First-principles data

At the r2SCAN+D3(BJ)-ATM level, CdHg₄SeS₃Te (C222) (remark: doubtful: it includes the strain energy of another functional's geometry) shows an energy of mixing from CdHg4Se4Te and CdHg4S4Te in the I-4m2 structure of 6.797 meV/atom.